ZnSiO₃ (R32) by LDA -> mean electron mass 0.32 m_e
Sc₃Ti₂N₃O₄ (I4̄m2) by r2SCAN -> mean electron mass 0.82 m_e